## Nb (Im-3m), +1.5% biaxial strain in the (001) plane
DFT (PBEsol) results
ρλ perpendicular to the c-axis: 3.948 10⁻¹⁶ Ω m²
(ρλ)_c: 3.759 10⁻¹⁶ Ω m²
average in-plane stress (tensile positive): 3.526 GPa